{"formula": "As₂BaRu₂", "case": "thin film exposing the (101) face, thickness ≈ 8 Å, indices referred to the ordered cell", "xc": "DFT (LDA)", "DOS near EF (about ±0.2 eV) [states/eV per atom]": 0.939}
{"formula": "CdF₇RbZr", "sg": "Cmcm, #63", "xc": "GW (G0W0 from r2SCAN)", "theoretical largest gap near EF [eV]": 8.759, "theoretical HOMO-LUMO energy gap ΔEHL [eV]": 8.759}
{"formula": "Mo₃S₂Se₄", "sg": "Cm, #8", "case": "two-dimensional crystal, 2 layers thick", "xc": "r2SCAN+D3(BJ)", "theoretical Eg^dir [eV]": 1.298}
{"formula": "PdTl2Br2Cl4", "sg": "I4/mmm", "case": "Al substituting for Tl, 1 in 8", "xc": "DD-r2SCANH", "remark": "doubtful", "theoretical largest gap near EF [eV]": 1.210}
{"formula": "Sr7Ca3", "sg": "P-1", "case": "Ba substituting for Sr (site 2 of 4), 1 in 21", "xc": "SevenNet-l3i5 (machine-learned potential)", "substitution energy E_sub [eV]": -0.02}
{"formula": "MnNi3", "sg": "P63/mmc", "case": "(0001) surface, 8.1 Å film", "xc": "r2SCAN+rVV10", "E_surf [J/m²]": 2.42}
{"formula": "CaSn2Bi2", "sg": "Cmcm", "case": "neutral Bi vacancy (next to 4 Bi, 4 Ca and 4 Sn), 30-atom cell, from the pure elements", "xc": "PET-OMAD-S (machine-learned potential)", "remark": "doubtful: it relaxed to a cell whose proportions differ from the given one's by over 8%", "formation energy E_f [eV]": 0.81}
{"formula": "IORb₃(112̄0) surface", "sg": "P6₃/mmc, #194", "case": "15.4 Å thick layer", "xc": "DFT (LDA)", "remark": "doubtful: it includes the strain energy of another functional's geometry", "E_surf [J/m²]": 0.15}
{"formula": "Pd₂Pt₃(110) surface", "sg": "I4/mmm, #139", "case": "5.8 Å thick layer", "xc": "rev-vdW-DF2", "DOS near EF (about ±0.2 eV) [states/eV per atom]": 1.937}
{"formula": "C₄VW₃", "sg": "Fmm2, #42", "xc": "DFT-PBEsol", "volume per atom [Å³ per atom]": 10.0}
{"formula": "Al2O3", "sg": "Pbcn", "case": "Ge substituting for Al, 1 in 16", "xc": "DFT (LDA)", "total spin magnetic moment of the cell [μ_B]": 0.976, "max. atomic spin moment ms [μ_B]": 0.340}
{"formula": "Ba₃O₉Ru₂Zr", "sg": "P6₃/mmc, #194", "case": "Cr replacing Ru, 1 out of 4", "xc": "DFT-PBEsol", "remark": "doubtful", "substitution energy E_sub [eV]": -2.91}
{"formula": "FeGa", "sg": "R3̄m, #166", "xc": "DFT (r2SCAN)", "DOS near EF (about ±0.4 eV) [states/eV per atom]": 0.448, "spin polarisation near the Fermi level [%]": -56.86, "max. atomic spin moment ms [μ_B]": 2.713}
{"formula": "CHf₃N₅Zr₃", "sg": "P3m1, #156", "case": "neutral Hf monovacancy (site 1 of 3), 36-atom supercell", "xc": "DFT (r2SCAN)", "average outward displacement of the defect's nearest neighbors [Å]": 0.149, "largest displacement of a host atom [Å]": 0.156}
{"formula": "Mo2C", "sg": "P-31m", "case": "O substituting for C (site 2 of 2), 1 in 9", "xc": "vdW-DF3-opt1", "DOS near EF (about ±0.4 eV) [states/eV per atom]": 0.665}
{"formula": "Br₅Fr₂Na₃(010) surface", "sg": "C2/m, #12", "case": "9.3 Å thick layer", "xc": "DFT (r2SCAN)", "theoretical energy gap [eV]": 4.36}